Calculated properties

| formula | symmetry | system | theory | remark | result |
|---|---|---|---|---|---|
| elementary step CH₃CO* + * → CH₃* + CO* on Ir(100) | - | - | RPBE//rev-vdW-DF2 | not checked against measurements | reaction energy (each species adsorbed separately) -0.64 eV |
| H interstitial in amorphous In-Ga-Mg-O (In:Ga:Mg = 1:1:1) | - | 154-atom cell, configuration 1 | HSE06 hybrid DFT | a learned potential made the glass; the activation energy is too high, to judge by measurements on In-Ga-Zn oxides; corrected for the glass's own relaxation | long-range migration barrier from the deepest site (charge +1) 1.54 eV |
| non-crystalline HfO₂ confined between the (001) faces of two TiN electrodes | - | Hf atom (bonded to 6 O at 1.95 to 2.50 Å and 1 N at 2.31 Å; bonded to the added O; 2.4 Å into the amorphous HfO2 from the electrode's outer plane) at interstitial O (1.9 Å into the amorphous HfO2 from the electrode's outer plane) in a stack | r2SCAN meta-GGA | one small model of the interface; the stack has a lower, rebuilt form; includes a wider rearrangement of the stack; atoms move off their sites | Bader charge of Hf (ground state) 2.66 e; gain of electrons on the atom with a core hole (in the bands within about 1 eV of the Fermi level) 0.47 |
| monoclinic HfO₂(001) fluorinated with 7.6 bridging F per nm², then with O replaced by 2 F at a density of 0.9 per nm² | - | recoil ejection of HfF from the surface, E_kick = 27.05 eV away from the surface along its normal, on HfF as a whole incl. bridging ligands, single run, 5 Hf-O, 1 Hf-F and 1 F-Hf anchoring bonds, Hf 2.23 Å below the topmost atom, 1.06 nm² cell, 0 K, fragment tracked as kicked atoms with attached ligands, dissociated ones removed | r²SCAN molecular dynamics | - | force pulling the departing fragment back (at 10.11 fs) 7.75 eV/Å; force pulling the departing fragment back (at 21.42 fs) 6.28 eV/Å; force pulling the departing fragment back (at 33.62 fs) 4.45 eV/Å; force pulling the departing fragment back (at 45.36 fs) 3.99 eV/Å; force pulling the departing fragment back (at 58.73 fs) 4.50 eV/Å; force pulling the departing fragment back (at 72.89 fs) 4.14 eV/Å |
| a-InGaO (In:Ga = 1:5) | - | In atom (neighbours O at 2.11, 2.14, 2.14, 2.16, 2.17 and 2.35 Å; nearest metal Ga at 3.10 Å), sample 4, generated by quenching, no defect introduced | r²SCAN ΔSCF | not checked against measurements; a learned potential made the glass | core-level In 3d binding-energy shift (relative to its element's mean in the defect-free film) -0.51 eV |
| N on O's site near the interface of amorphous SiO2 on amorphous InGaZnO4 | - | 0.3 Å into the amorphous SiO2 from interface 1, at a site bonded to 1 In + 1 Si + 1 Zn | TASK | one site in one model; includes a wider rearrangement of the stack; not converged with the cell's size; the same calculation in HSE06 missed its lab check | transition level above valence band of amorphous InGaZnO4 (+1/-1) 0.96 eV |
| NiGa | Pm-3m | cleavage on the (110) plane, cut between atomic planes 2.03 Å apart, with Ni and Ga outermost on both sides | r2SCAN meta-GGA | - | density of broken bonds 68.3 per nm²; longitudinal elastic stiffness along the plane's normal 282 GPa |
| polar orthorhombic HfO₂ (space group Pca2_1) with 6.25% of the cations replaced by Sr and 12.5% by Ta | - | zero external stress, single Hf₂₆Ta₄Sr₂O₆₄ SQS cell, concerted ferroelectric switching by O migration across the cation layers via Pbcm | HSE06 on r²SCAN+rVV10 geometries | - | calculated band gap (at the transition state) 4.89 eV |
| gas-phase proton-transfer reaction SiH(CH₃)₃ + H₂ → SiH₂(CH₃)₂ + CH₄ | - | - | r²SCAN-D4//ωB97X-D3(BJ) | - | reaction enthalpy at 298 K -10.5 kJ/mol |
| diamond-cubic germanium | Fd3̄m | Bi–S complex (Bi_Ge–S_Ge), +1 charge state, lattice parameters fixed at experimental values | r2SCAN meta-GGA | - | Bader charge of Ge (mean over 3 atoms 2.7 Å from the defect's centre) 0.24 e; Bader charge of Ge (mean over 3 atoms 3.9 Å from the defect's centre) -0.04 e; Bader charge of Ge (mean over 5 atoms 4.0 Å from the defect's centre) 0.00 e; Bader charge of Ge (mean over 3 atoms 4.4 Å from the defect's centre) 0.03 e; Bader charge of Ge (mean over 3 atoms 5.0 Å from the defect's centre) 0.01 e |
| isolated Pd(ads) at step B (triangular microfacet) of Cu(111) | - | - | transition-state theory on RPBE with r²SCAN+rVV10's prefactor | the same calculation in r2SCAN+rVV10 missed its lab check on barriers | rate per path of descending the step by a hop (25 °C) 34 s⁻¹; rate per path of descending the step by a hop (100 °C) 4400 s⁻¹; rate per path of descending the step by a hop (250 °C) 1.1e+06 s⁻¹; rate per path of descending the step by a hop (400 °C) 2.4e+07 s⁻¹ |
| clean silver (111) surface | - | ordered monolayer of the phosphonic acid C7H9O3P (R-PO(OH)2 → RPO3H* + ½ H2, R = benzyl), packing density 3.47 molecules/nm², 1 per supercell | optB88-vdW on rev-vdW-DF2 geometries | not checked against measurements; noisy by about 0.05 eV | work function of the uncoated surface 4.82 eV |
| the first transition state in the aqueous cleavage of the W-O bond of WO2(OH)-OWO2OH (a cluster model of WO3) by HF2⁻ | - | 4 further explicit waters, etchant at 1 mol/L, a path on which the metal first binds the new group; at this point: W-F forms and H transfer | ωB97M-V/SMD//B3LYP-D4 | - | W-O Wiberg bond order (bond to the leaving group) 0.83; intrinsic atomic orbital charge on the central W 2.07 e; intrinsic atomic orbital charge on the leaving O -0.83 e; W-F Wiberg bond order (forming bond) 0.04 |
| the aqueous cleavage of the Cd-Se bond of Cd(OH)(H2O)2-SeH (a cluster model of CdSe) by H3PO4 | - | 3 further explicit waters, etchant at 1 mol/L, direct path with no adduct | ωB97M-V/C-PCM//B3LYP-D4 | this method missed its lab check; includes the metal's uptake of water; the metal may hold too few waters | Gibbs energy of the reactant complex relative to the separated reactants (25 °C) -66.6 kJ/mol; Gibbs energy of the transition state relative to the separated reactants (2 Cd-O bonds form and Cd-Se breaks, 25 °C) -23.3 kJ/mol; Gibbs energy of the product complex relative to the separated reactants (25 °C) -29.9 kJ/mol |
| α-aluminum oxide | R3̄c | Ge-for-Al substitution (Ge_Al), total spin moment of 1 μB in the 0 charge state and 0 μB in the -1 charge state | HISS + one-dimensional multiphonon theory with HSE06 coupling | one charge is never the lowest (negative U); such values missed their lab check badly, and real capture can be far faster | direct multiphonon capture cross-section at 300 K (electron capture at charge 0) 5.1e-17 cm² |
| the gas-phase dissociation Mg(NEtMe)2⁺ → Mg(NEtMe)⁺ (rearranged) + NEtMe | - | - | ωB97M-V//ωB97X-D3(BJ) | not checked against measurements | dissociation energy at 0 K 2.62 eV |
| CH₃CH₂O on Ru(0001) + 1.9 chd/nm² precoverage | - | 1.59 nm² cell, chd: 1,3-cyclohexadiene | optB88-vdW//rev-vdW-DF2 | the same calculation in rev-vdW-DF2 missed its lab check on clean surfaces; the clean surface's cell may differ in width | change in adsorption energy from the clean surface (positive if weaker) 0.13 eV |
| am-InGaZnO₄ with a surface OH concentration of 6.9 per nm² | - | N atom (in C4H13N2OZr; bonded to 2 C and Zr, and to Ga of the surface) of the adsorbed product of the step O-Zr(NMe2)3* + H2O → O-Zr(NMe2)2(OH)* + HNMe2 (earlier: Zr(NMe2)4 binds at O-H and loses NMe2 as HNMe2), adsorbate coverage of 0.86 per nm² | HSE06 ΔSCF on r²SCAN+rVV10 geometries | not checked against measurements; one small patch, and a learned potential made the glass; the surface is metastable, as it has a lower form; the product may have lower forms | core-level N 1s binding-energy shift (relative to N bonded to 2 C and Zr in gaseous Zr(NMe2)4) 0.79 eV |
| rutile stannic oxide | P4₂/mnm | N–N complex (N_O–N_O), charge -1, spin 1/2, about Cs symmetry, nucleus: N with 3 Sn at 2.10 to 2.11 Å, part of the defect and with the most spin | DD-PBE0 on HSE06 geometries | - | isotropic ¹⁴N hyperfine coupling a 30.8 MHz; axial ¹⁴N hyperfine coupling b (A∥ = a + 2b) 40.7 MHz; quadrupole coupling eQVzz/h of ¹⁴N 4.09 MHz; net spin on the atom (in its Voronoi cell) 0.916 electrons |
| polar orthorhombic (Pca21) HfO2 with Sc on 6.25% of the cation sites and V on 6.25% of the cation sites | - | stress-free, one quasi-random Hf28Sc2V2O64 cell, single domain, axis 1 the long one and 3 along the polarization as counted from fluorite | DFT-LDA | not checked against measurements; uncertain, as one strain is very soft | piezoelectric constant d33 -2.7 pm/V; piezoelectric constant d31 -4.7 pm/V; piezoelectric constant d32 -2.0 pm/V; piezoelectric constant d15 -4.0 pm/V; piezoelectric constant d24 10.3 pm/V |
| amorphous Si3N4 with 4.3 NH2 and 4.3 NH per nm² | - | C atom (in C5HF6O2, which has no bond to the surface; bonded to 3 F and C; one of 2 alike) of reacted hexafluoroacetylacetone (enol) (split into C5HF6O2 (with no bond to the surface) and H (on N)), coverage 0.86 per nm² | r²SCAN ΔSCF on r²SCAN+rVV10 geometries | not checked against measurements; one small patch, and a learned potential made the glass; the surface is metastable, as it has a lower form; other products may be lower | core-level C 1s binding-energy shift (relative to C bonded to 3 F and C in gaseous Hhfac, a mean over 2 such atoms) -2.85 eV; initial-state part of the C 1s shift (relative to C bonded to 3 F and C in gaseous Hhfac, a mean over 2 such atoms) -1.82 eV; final-state (screening) part of the C 1s shift (relative to C bonded to 3 F and C in gaseous Hhfac, a mean over 2 such atoms) -1.03 eV |
| 4H-silicon carbide | P6₃mc | vanadium-for-Si substitution, 4H polytype, charge -1, spin 1, on the quasi-cubic site of Si, about C3v symmetry, nucleus: C with 3 Si at 1.85 Å and 1 V at 2.06 Å, 2.06 Å from the atom with the most spin | DD-PBE0 on HSE06 geometries | - | isotropic ¹³C hyperfine coupling a -13.1 MHz; axial ¹³C hyperfine coupling b (A∥ = a + 2b) 0.60 MHz; net spin on the atom (in its Voronoi cell) 0.005 electrons |
| GaN(0001) with three F for every four top Ga atoms | - | ligand transfer F* + SiHCl(CH3)2 → Cl* + SiHF(CH3)2, which hands Cl to a top Ga atom (originally bonded to 3 N and 3 F), 1.40 nm^2 surface supercell | rev-vdW-DF2//r²SCAN+rVV10 | not checked against measurements; the polar slab has an unscreened field | energy of the most strongly bound state found (relative to the separated reactants) -1.85 eV |
| H interstitial in amorphous In-Ga-Zn-O (In:Ga:Zn = 5:1:3) | - | 168-atom cell, configuration 2 | HSE06 (relaxed in HSE06) + transition-state theory with r²SCAN prefactors | a learned potential made the glass; the activation energy is too high, to judge by measurements | log10 of the defect's diffusivity in cm²/s (charge +1, at 100 °C) -21.6 |
| Ni(CH₂CHCH₂)₂ on the Al-terminated (101̄1) surface of Ni₂Al₃ | - | - | detailed balance with unit sticking on r²SCAN+rVV10//rev-vdW-DF2 | the same calculation in rev-vdW-DF2 missed its lab check on binding energies; some starts fell apart, so it may be short-lived | log10 of the desorption rate constant in s⁻¹ (200 °C) -19.3; log10 of the desorption rate constant in s⁻¹ (300 °C) -13.0; log10 of the desorption rate constant in s⁻¹ (400 °C) -8.6 |
| ordered Hf₀.₅Zr₀.₅O₂ | Pc | N–Y complex (N_O–Y_Hf), ordered phase of the alloy, minimum-energy defect configuration at each q | r2SCAN meta-GGA | not checked against measurements | relaxation volume (charge +3, Fermi level at the valence band top) 14.8 Å³; relaxation volume (charge +3, Fermi level at the conduction band bottom) 21.0 Å³ |
| antiparallel bilayer of H-WTe2 on SnS2 in AbC CbC stacking | - | site letters run upward, cations lowercase and anions uppercase, layers constrained to equal in-plane lattice constants | HSE06-D3(BJ) on r²SCAN+rVV10 geometries | not checked against measurements; rough, as the gap is nearly or fully closed; sensitive to the layer spacing, which this method didn't relax | energy relative to AbC AcA stacking 154.25 meV per unit cell |
| a-InGaO (In:Ga = 1:2) | - | O atom (bonded to 3 Ga; 3.55 Å from the defect) at an O vacancy holding one H (charge +1; as H on metal; the missing O was bonded to 1 In and 2 Ga; nearest metals Ga at 1.9 Å, In at 2.2 Å, Ga at 2.3 Å, Ga at 3.1 Å and Ga at 3.7 Å) | HSE06 on r²SCAN geometries | such values missed their lab check; a learned potential made the glass | quadrupole coupling C_Q of ¹⁷O 4.34 MHz |
| hexagonal TaB₂ (tantalum diboride) | P6/mmm | O diffusing interstitially | RPBE on rescaled r²SCAN geometries | not checked against measurements; the real crystal is probably full of vacancies, unlike this ideal one; a lower path may have been missed | migration barrier for diffusion in three dimensions (without zero-point energy) 1.24 eV; migration barrier for diffusion in three dimensions (with zero-point energy from r2SCAN) 1.20 eV |
| gaseous TaCl3Br | - | name: bromotrichlorotantalum | binary-encounter-Bethe (BEB) theory on G0W0 levels//ωB97X-D3(BJ) | not checked against measurements | total electron-impact ionization cross section at 8 eV 0.0590 Å²; total electron-impact ionization cross section at 10 eV 0.291 Å²; total electron-impact ionization cross section at 12 eV 0.636 Å²; total electron-impact ionization cross section at 15 eV 3.17 Å²; total electron-impact ionization cross section at 20 eV 8.08 Å²; total electron-impact ionization cross section at 30 eV 14.1 Å² |
| a-InGaO (In:Ga = 2:1) | - | O atom (bonded to 3 In and 1 Ga; 3.65 Å from the defect) at interstitial H (charge +1; as a hydroxyl; nearest metals In at 2.5 Å, In at 2.7 Å, In at 2.7 Å, In at 2.8 Å and In at 2.9 Å) | r2SCAN meta-GGA | not checked against measurements; a learned potential made the glass; without the cell's charged background, about 0.2 eV higher per unit of positive charge; with the core hole its sign may differ | initial-state O 1s binding-energy shift (relative to its element's mean in the defect-free film) 0.21 eV; initial-state O 1s binding-energy shift (relative to the same atom without the defect) 0.19 eV |
| hydrogen interstitial (H_i) in amorphous In-Zn oxide with In:Zn = 1:3 | - | 153-atom cell, configuration 4 | DD-PBE0 + transition-state theory with r²SCAN prefactors | a learned potential made the glass; the activation energy is too high, to judge by measurements | log10 of the defect's diffusivity in cm²/s (charge +1, at 100 °C) -14.4 |